compound, symmetry, theory, result
Cs₃RbTl₂Cl₁₀, Pmm2, PBEsol, energy of formation -1.42 eV/atom
Mg₂SSe, Pmn2₁, mBEEF, calculated band gap 3.90 eV